Calculated properties

compound	case	theory	remark	solution energy (taking up monoclinic ZrO2 and giving off monoclinic HfO2) [eV per Zr]	E_vac offset change vs. undoped film (dopant-side face − far face) [eV]
isolated slab with 6 metal-atom layers built from bulk ferroelectric Pca21 HfO2 in the (100) orientation	polarization along c, 1×2 in-plane cell, no adsorbates, 1 Zr-for-Hf substitutions per 51 Å² cell, dopants one cation layer below the surface	PBEsol on r²SCAN+rVV10 geometries	not checked against measurements	-0.028	-0.04